DFT results

| crystal | system | functional | remark | result |
|---|---|---|---|---|
| gaseous TeOF3 | name: trifluorooxotellurium | PBE0-D3(BJ)//ωB97X-D3(BJ) | not checked against measurements; a ground state's spin is unsure | adiabatic ionization energy (AIE) 10.99 eV |
| gaseous SiH2Cl | name: chlorosilyl radical | r2SCAN-D4//ωB97X-D3(BJ) | - | adiabatic ionization energy (AIE) 8.04 eV |
| gaseous MoCl4(AsH3) | name: (arsine)tetrachloromolybdenum | ωB97M-V//ωB97X-D3(BJ) | not checked against measurements | adiabatic ionization energy (AIE) 8.61 eV |
| gaseous ReMe3 | name: trimethylrhenium | ωB97M-V//ωB97X-D3(BJ) | not checked against measurements | adiabatic ionization energy (AIE) 6.54 eV; electron affinity at the fixed neutral geometry 0.19 eV; electron affinity (adiabatic) 0.60 eV; vertical detachment energy of the anion 1.14 eV |
| gaseous RuO2H2 | name: dihydridodioxoruthenium | B2GP-PLYP-D3(BJ)//ωB97X-D3(BJ) | not checked against measurements | adiabatic ionisation potential (AIP) for forming the rearranged cation 9.98 eV; electron affinity at the fixed neutral geometry 1.10 eV; electron affinity (adiabatic) 1.75 eV; vertical detachment energy of the anion 1.80 eV |
| gaseous Ta(iPr)F3 | name: trifluoro(isopropyl)tantalum | ωB97M-V//ωB97X-D3(BJ) | not checked against measurements | adiabatic ionisation potential (AIP) for forming the rearranged cation 6.68 eV |
| gaseous CuCp(SMe2) | name: (cyclopentadienyl)(dimethyl sulfide)copper | PBE0-D3(BJ)//ωB97X-D3(BJ) | not checked against measurements | adiabatic ionization energy (AIE) 6.73 eV; adiabatic electron affinity (anion is a weakly bound complex of fragments) 0.11 eV |
| gaseous OsO2 | name: osmium dioxide | r2SCAN-D4//ωB97X-D3(BJ) | not checked against measurements | adiabatic ionization energy (AIE) 9.84 eV; electron affinity at the fixed neutral geometry 2.50 eV; electron affinity (adiabatic) 2.69 eV |
| gaseous VOF | name: fluorooxovanadium | CCSD(T)//ωB97X-D3(BJ) | not checked against measurements | adiabatic ionization energy (AIE) 8.64 eV; electron affinity at the fixed neutral geometry 1.46 eV; electron affinity (adiabatic) 1.61 eV; vertical detachment energy of the anion 1.65 eV |
| gaseous AsH2(NEt2) | name: (diethylamino)arsine | CCSD(T)//ωB97X-D3(BJ) | not checked against measurements; the ion is at best metastable | adiabatic ionization energy (AIE) 7.60 eV; electron affinity (adiabatic) -0.59 eV; vertical detachment energy of the anion 0.90 eV |
| gaseous GaMeF2 | name: difluoro(methyl)gallium | ωB97M-V//ωB97X-D3(BJ) | not checked against measurements | adiabatic ionization energy (AIE) 11.09 eV; electron affinity (adiabatic) 0.82 eV; vertical detachment energy of the anion 1.95 eV |
| gaseous IrOBr4 | name: tetrabromooxoiridium | CCSD(T)//ωB97X-D3(BJ) | not checked against measurements | adiabatic ionisation potential (AIP) for forming the rearranged cation 9.15 eV; electron affinity at the fixed neutral geometry 3.74 eV; electron affinity (adiabatic) 4.39 eV |